First-principles data

β-YPS, (100) in-plane biaxial strain of +1.5%
functional: r²SCAN
lowest optical phonon frequency at Γ (imaginary shown as negative): 113.3 cm⁻¹
average high-frequency dielectric constant: 3.046
n_avg (long-wavelength limit, mean over directions): 1.745
measured: unstrained Y2Si2O7 (phase not stated): refractive index 1.738 (at 589 nm, middle principal value)

TiNbRu2 [P4/mmm]
functional: HSE
lowest optical phonon frequency at Γ (imaginary shown as negative): 121.2 cm⁻¹

BaLaPd2P2 [P-3m1], at 1.5 GPa
functional: PET-MAD-S 1.6 (machine-learned potential)
lowest optical phonon frequency at Γ (imaginary shown as negative): 76.68 cm⁻¹

orthorhombic lanthanum orthotantalate, (100) in-plane biaxial strain of +3%
functional: r²SCAN
lowest optical phonon frequency at Γ (imaginary shown as negative): 64.94 cm⁻¹

Ag2SnSeTe2 [Cmc21]
functional: PET-OMat-S (machine-learned potential)
lowest optical phonon frequency at Γ (imaginary shown as negative): 21.78 cm⁻¹

Ni4Ag [R-3m]
functional: EAM (force field)
lowest optical phonon frequency at Γ (imaginary shown as negative): 48.62 cm⁻¹

AlB2-type ZrB2 [P6/mmm], -1% biaxial strain in the (10-10) plane
functional: GGA-PBEsol
lowest optical phonon frequency at Γ (imaginary shown as negative): 468.0 cm⁻¹

Rb2CdF2Cl2 [I4/mmm], at 4.5 GPa
functional: GGA-PBEsol
lowest optical phonon frequency at Γ (imaginary shown as negative): 57.30 cm⁻¹
average high-frequency dielectric constant: 2.851
n_avg (long-wavelength limit, mean over directions): 1.688
refractive index difference n_e − n_o: 0.067

hexagonal trisodium antimonide [P63/mmc], at 4 GPa
functional: GGA-PBEsol
lowest optical phonon frequency at Γ (imaginary shown as negative): 51.67 cm⁻¹

Rb2HgSiSe4 [I-42m], at the lattice parameters of K2HgSiSe4
functional: PET-OMat-S (machine-learned potential)
lowest optical phonon frequency at Γ (imaginary shown as negative): 36.19 cm⁻¹

TiTe3 [P4/mmm]
functional: r²SCAN
lowest optical phonon frequency at Γ (imaginary shown as negative): 58.74 cm⁻¹

PtCo2Pd [P4mm]
functional: EAM (force field)
lowest optical phonon frequency at Γ (imaginary shown as negative): 98.49 cm⁻¹